r2SCAN ΔSCF on r2SCAN+rVV10 geometries predicts that a surface Ru atom (bonded to 9 Ru, and to 2 C of the adsorbate; 1.1 Å below the adsorbate-free surface's top heavy atom; one of 2 alike) beside intact adsorbed benzaldehyde on Ru(0001)-(2×2) with 0.25 ML of O in hcp sites (adsorbed at a surface density of 0.99 × 10¹⁴ per cm²) (remark: its lab check passed, but had no case like this; a bond of the surface opens) has a Ru 3d5/2 BE (vs. EF, one-point calibration to experiment) of 279.56 eV, a Ru 3d5/2 chemical shift referenced to the substrate's own Ru 3d5/2 line of -0.44 eV, a Ru 3d5/2 core-level shift excluding final-state screening, relative to the same line of the substrate of -0.41 eV and a Ru 3d5/2 final-state shift vs. the substrate line of -0.03 eV.
PBEsol ΔSCF on r2SCAN+rVV10 geometries gives a surface Ru atom (bonded to 6 Al and 4 Ru, and to 2 C and Co of the adsorbate; 0.2 Å above the adsorbate-free surface's top heavy atom) beside intact adsorbed dicobalt hexacarbonyl tert-butylacetylene on bare RuAl(110) surface (adsorbed at a surface density of 1.00 × 10¹⁴ per cm²) (remark: its lab check passed, but had no case like this; its calibration, in a metal, may not carry over; at best metastable, as a reacted form is lower) a Ru 3d5/2 BE (vs. EF, one-point calibration to experiment) of 279.31 eV.